Calculated properties

Within DFT (r2SCAN), the (107) surface plane of Cu3Au4 (I4/mmm) (slab: large) is found to have an adsorption energy of H by r2SCAN of -0.35 eV, an adsorption energy of OOH by r2SCAN of 2.971 eV and an adsorption energy of H less that of OOH by r2SCAN of -3.32 eV.
Within DFT (r2SCAN), VFe4Co (P4/mmm) is found to have a formation energy of -0.13 eV per atom.